We ran SevenNet-l3i5 (machine-learned potential) on a manganese dopant on a platinum site (next to 8 Al, 2 Cu and 1 Pt) in Pt2NiCuAl6 in Cm, No. 8 (1 in 6) and found that its substitution energy is 1.94 eV.
When a molybdenum dopant on a germanium site in GeBi4Te7 in P-3m1, No. 164 (1 in 4) is calculated with HSE06 (remark: doubtful: it includes the strain energy of another functional's geometry), the substitution energy is 0.92 eV.
When a magnesium dopant on an iridium site in D019 WIr3 (1 in 18) is calculated with vdW-DF3-opt1 (remark: doubtful: it includes the strain energy of another functional's geometry), the substitution energy is 0.80 eV.
When a ruthenium dopant on a magnesium site (4-fold site) in Mg3BN3 in P63/mmc, No. 194 (1 in 18) is calculated with HSE06 (remark: doubtful: it includes the strain energy of another functional's geometry), the substitution energy is 4.61 eV.
We ran r2SCAN+SOC on a gold dopant on a platinum site in PtTe5 in Cmmm, No. 65 (1 in 6) (remark: doubtful: it includes the strain energy of another functional's geometry) and found that its substitution energy is 0.76 eV.
When Cl substituting for S in NaCNS in Pnma (1 in 8) is calculated with r2SCAN, the substitution energy is 1.24 eV.
We ran r2SCAN on a silver dopant on a magnesium site in post-perovskite MgGeO3 (1 in 6) and found that its substitution energy is 6.85 eV.
When a cadmium dopant on a copper site in Mg2IrCuO6 in R3, No. 146 (1 in 4) is calculated with vdW-DF3-opt2 (remark: doubtful: it includes the strain energy of another functional's geometry), the substitution energy is -0.43 eV.